Simulation summary

We ran r2SCAN on full-Heusler AlFeCo2 and found that its polarization contrast in reflectance at 532 nm is 0 points.